Calculated properties

tetragonal Li$_{2}$MgSiSe$_{4}$ (I$\bar{4}$, No. 82); r²SCAN+rVV10; theoretical density 3.39 g/cm3; E$_{hull}$ (compound itself excluded from the hull) 5 meV per atom; cohesive energy E$_{c}$ 3.71 eV atom⁻¹
Fe(OH)2 (P-3m1); r2SCAN meta-GGA; theoretical density 3.60 g/cm3; E$_{hull}$ (compound itself excluded from the hull) 86 meV per atom; cohesive energy E$_{c}$ 4.12 eV atom⁻¹ [expt.: density 3.4 g/cm³ (given as specific gravity), cohesive energy 1918.9 kJ/mol (298 K)]
tetragonal NaAuTe$_{2}$ (P4/mbm, No. 127); r²SCAN+rVV10; theoretical density 6.70 g/cm3; E$_{hull}$ (compound itself excluded from the hull) 47 meV per atom; cohesive energy E$_{c}$ 2.91 eV atom⁻¹
Ni4BP (P4/mmm); r2SCAN meta-GGA; theoretical density 7.29 g/cm3; E$_{hull}$ (compound itself excluded from the hull) 58 meV per atom; cohesive energy E$_{c}$ 5.07 eV atom⁻¹; DOS at the Fermi level 0.49 per eV per atom
tetragonal GeWO$_{4}$ (I4$_{1}$/a, No. 88); r2SCAN meta-GGA; theoretical density 9.08 g/cm3; E$_{hull}$ (compound itself excluded from the hull) 354 meV per atom; cohesive energy E$_{c}$ 5.52 eV atom⁻¹
monoclinic Li$_{2}$GaBO$_{4}$ (Pc, No. 7); r2SCAN meta-GGA; theoretical density 3.70 g/cm3; cohesive energy E$_{c}$ 5.32 eV atom⁻¹
tetragonal Sr$_{2}$SiO$_{4}$ (I4/mmm, No. 139); r²SCAN+rVV10; theoretical density 5.34 g/cm3; E$_{hull}$ (compound itself excluded from the hull) 210 meV per atom; cohesive energy E$_{c}$ 6.02 eV atom⁻¹ [expt.: Sr2SiO4 (phase not stated): density 4.5 g/cm³]
monoclinic La$_{2}$Fe$_{2}$Ge$_{2}$N (C2/m, No. 12); r2SCAN meta-GGA; theoretical density 6.86 g/cm3; E$_{hull}$ (compound itself excluded from the hull) 1 meV per atom; cohesive energy E$_{c}$ 5.03 eV atom⁻¹; DOS at the Fermi level 0.37 per eV per atom
tetragonal Tl$_{4}$PbSe$_{3}$ (I4/mcm, No. 140); DFT (PBE); theoretical density 8.76 g/cm3; E$_{hull}$ (compound itself excluded from the hull) 30 meV per atom; cohesive energy E$_{c}$ 2.75 eV atom⁻¹; DOS at the Fermi level 0.006 per eV per atom [expt.: Tl4PbSe3 (tetragonal, P4/ncc): density 9.067 g/cm³ (calculated from lattice parameters, X-ray)]
monoclinic CdZnB$_{2}$O$_{5}$ (Pc, No. 7); r2SCAN meta-GGA; theoretical density 4.92 g/cm3; E$_{hull}$ (compound itself excluded from the hull) 53 meV per atom; cohesive energy E$_{c}$ 5.32 eV atom⁻¹
Mn5Sb2O12 (R-3); r2SCAN meta-GGA; theoretical density 5.65 g/cm3; E$_{hull}$ (compound itself excluded from the hull) 33 meV per atom; cohesive energy E$_{c}$ 4.78 eV atom⁻¹
Sc2Re3Fe (P63/mmc); r2SCAN meta-GGA; theoretical density 11.78 g/cm3; E$_{hull}$ (compound itself excluded from the hull) 22 meV per atom; cohesive energy E$_{c}$ 6.20 eV atom⁻¹; DOS at the Fermi level 0.67 per eV per atom
tetragonal RbLiMnO$_{2}$ (I$\bar{4}$m2, No. 119); r2SCAN meta-GGA; theoretical density 4.03 g/cm3; E$_{hull}$ (compound itself excluded from the hull) 35 meV per atom; cohesive energy E$_{c}$ 4.01 eV atom⁻¹
double perovskite NaLa$_{2}$IrO$_{6}$; r2SCAN meta-GGA; theoretical density 7.31 g/cm3; E$_{hull}$ (compound itself excluded from the hull) -45 meV per atom; cohesive energy E$_{c}$ 5.82 eV atom⁻¹
triclinic MnCrO$_{3}$ (P$\bar{1}$, No. 2); r2SCAN meta-GGA; theoretical density 5.20 g/cm3; cohesive energy E$_{c}$ 5.28 eV atom⁻¹
Fe(OH)F (P-3m1); r²SCAN+rVV10; theoretical density 3.66 g/cm3; E$_{hull}$ (compound itself excluded from the hull) 99 meV per atom; cohesive energy E$_{c}$ 4.32 eV atom⁻¹; DOS at the Fermi level 0.26 per eV per atom
monoclinic TaVO$_{4}$ (C2/m, No. 12); r2SCAN meta-GGA; theoretical density 7.41 g/cm3; cohesive energy E$_{c}$ 6.90 eV atom⁻¹
orthorhombic VCr$_{2}$C$_{2}$ (Cmcm, No. 63); r2SCAN meta-GGA; theoretical density 6.18 g/cm3; E$_{hull}$ (compound itself excluded from the hull) 78 meV per atom; DOS at the Fermi level 0.60 per eV per atom
tetragonal PbHfN$_{2}$ (P4/nmm, No. 129); r2SCAN meta-GGA; theoretical density 10.65 g/cm3; E$_{hull}$ (compound itself excluded from the hull) 233 meV per atom; cohesive energy E$_{c}$ 5.55 eV atom⁻¹
tetragonal Ru$_{5}$Be$_{3}$ (I4/mcm, No. 140); DFT-LDA; theoretical density 10.03 g/cm3; DOS at the Fermi level 1.30 per eV per atom
Ca2YN2 (P-3m1); r2SCAN meta-GGA; theoretical density 3.28 g/cm3; E$_{hull}$ (compound itself excluded from the hull) 12 meV per atom; cohesive energy E$_{c}$ 4.88 eV atom⁻¹; DOS at the Fermi level 0.15 per eV per atom
CeU2O6 (P3m1); r²SCAN+U; theoretical density 9.54 g/cm3
triclinic LaYCoMnO$_{6}$ (P$\bar{1}$, No. 2); r2SCAN meta-GGA; theoretical density 6.39 g/cm3; cohesive energy E$_{c}$ 6.12 eV atom⁻¹
monoclinic KAg$_{3}$S$_{2}$ (C2/m, No. 12); r²SCAN+rVV10; theoretical density 5.46 g/cm3; E$_{hull}$ (compound itself excluded from the hull) 16 meV per atom; cohesive energy E$_{c}$ 3.24 eV atom⁻¹
K3CrO4 (I-42m); r2SCAN meta-GGA; theoretical density 2.66 g/cm3; cohesive energy E$_{c}$ 4.15 eV atom⁻¹
Ce2Os9B6 (P6/mmm); DFT (PBE); theoretical density 14.23 g/cm3; E$_{hull}$ (compound itself excluded from the hull) 198 meV per atom; cohesive energy E$_{c}$ 7.33 eV atom⁻¹; DOS at the Fermi level 0.74 per eV per atom
rhombohedral TlCdO$_{2}$F (R$\bar{3}$m, No. 166); rev-vdW-DF2; theoretical density 8.06 g/cm3; E$_{hull}$ (compound itself excluded from the hull) 72 meV per atom
hexagonal CaBi$_{3}$ (P6$_{3}$/mmc, No. 194); r2SCAN meta-GGA; theoretical density 8.83 g/cm3; E$_{hull}$ (compound itself excluded from the hull) 108 meV per atom; cohesive energy E$_{c}$ 2.59 eV atom⁻¹; DOS at the Fermi level 0.49 per eV per atom
rhombohedral Sc$_{6}$TeO$_{12}$ (R$\bar{3}$, No. 148); r2SCAN meta-GGA; theoretical density 4.53 g/cm3; E$_{hull}$ (compound itself excluded from the hull) -23 meV per atom; cohesive energy E$_{c}$ 6.52 eV atom⁻¹
CuB2AsS2 (I-4m2); r2SCAN meta-GGA; theoretical density 4.40 g/cm3; cohesive energy E$_{c}$ 4.41 eV atom⁻¹
monoclinic In$_{2}$PS (P2/m, No. 10); r2SCAN meta-GGA; theoretical density 4.28 g/cm3; E$_{hull}$ (compound itself excluded from the hull) 78 meV per atom; cohesive energy E$_{c}$ 3.25 eV atom⁻¹
CaAlF5 (Pnma); r2SCAN meta-GGA; theoretical density 2.94 g/cm3; cohesive energy E$_{c}$ 5.46 eV atom⁻¹